With rev-vdW-DF2, we obtain for a sheet of monoclinic S6Sn2Zr (space group C2/m) (2 layers) an IP of 6.75 eV.